Compound	Symmetry	Case	Method	Remark	Result
Rb2Si4O9	P63/m	(10-11) surface	r2SCAN meta-GGA	perhaps lowered by a distortion	γ_surf 1.29 J/m²
HfYRb2O3N	Cmce	-	r2SCAN+rVV10	-	compression modulus 100 GPa
VCuSr2O6	Fm-3m	-	r2SCAN meta-GGA	-	compression modulus 168 GPa
ScH2I	P-3m1	-	r2SCAN meta-GGA	-	compression modulus 30 GPa
BaSrZrO4	P-421m	La on Sr's site	derived from HSE06, and from a hydrogen-like model (on r2SCAN's band mass), and from the study of a defect (r2SCAN, against HSE06's band edges)	-	ionised-donor formation energy ΔEf at the CB minimum 0.51 eV
BiAg5F8	I-4m2	(211) slab	r2SCAN meta-GGA	-	γ_surf 0.45 J/m²
TiAl2Li2Si3O12	P21	-	r2SCAN meta-GGA	-	formation enthalpy -3.04 eV per atom
Ni2Nb3Si	Cmcm	(110) slab, treated as non-magnetic	r2SCAN meta-GGA	-	E_vac − EF 3.29 eV
Pt2TlIn	Pmmn	-	r2SCAN meta-GGA	-	calculated energy band gap 0.00 eV
LaSe2	P21/c	-	r2SCAN meta-GGA	-	density 6.24 g/cm³; formation energy with respect to competing phases -7 meV/atom; E_coh per atom 5.02 eV per atom
MgPtO4H2	C2/c	-	HSE06 hybrid DFT	-	calculated energy band gap 4.19 eV
WB2	P-6m2	-	r2SCAN meta-GGA	-	formation enthalpy -0.35 eV per atom
TaCu2O4Cl	P-1	-	r2SCAN+U+rVV10	-	net spin moment 0.00 μB per atom
CdAg2GeTe4	I-4	hydrogen in an interstitial position	the study of a defect (r2SCAN+rVV10, against HSE06's band edges)	-	ΔHf of the defect at EF = E_VBM + Eg/2 in its most favorable growth limit 1.59 eV
Cu4MnSc	F-43m	-	DFT-LDA	-	formation enthalpy 0.00 eV per atom
IrBi2O6	P42/mnm	-	r2SCAN meta-GGA	-	largest site-resolved magnetic moment 0.60 μB; magnetic polarization J 0.00 T; magnitude of the spin polarization at the Fermi level 0.00 %; magnetic energy difference ΔE = E_other − EFM (lowest-energy other order) -20 meV per magnetic atom